First-principles data

BEEF-vdW predicts that the (001) surface of Ti5Ru6As in Immm (12.9 Å film) has a density of states within about 0.2 eV of the Fermi energy of 0.672 states/eV per atom.

PET-OMat-S (machine-learned potential) gives CePd2In8 in C2/m a cell volume per atom of 24 Å^3/atom.

DFT (PBEsol) predicts that an ordered Cd0.75Zn0.25Se0.75Te0.25(010) slab in Cm (10.7 Å thick film) has an E_vac − E_VBM of 5.6 eV.

DFT (PBEsol) gives a neutral Al vacancy in Cu4Al3 in R-3 (28-atom cell) a density of states within about 0.4 eV of the Fermi energy of 0.212 states/eV per atom.